PBEsol run on RbAlPH (P63mc) finished: elastic Debye temperature = 362.1 K
r2SCAN run on thortveitite-type yttrium disilicate finished: elastic Debye temperature = 559.7 K
PBEsol run on HfZrO4 (HZO) (Pmn21) finished: elastic Debye temperature = 521.0 K
PBEsol run on rubidium cadmium phosphide Rb4CdP2 (R-3m) finished: elastic Debye temperature = 150.2 K
PBEsol run on NbIn3 (I4/mmm) finished: elastic Debye temperature = 318.2 K
PBEsol run on Mg3Sc2O6 (R3m) finished: elastic Debye temperature = 608.8 K
PBEsol run on zinc zirconium titanium oxide Zn2ZrTiO6 (R3) finished: elastic Debye temperature = 543.4 K
PBEsol run on RhCuAs (F-43m) finished: elastic Debye temperature = 237.7 K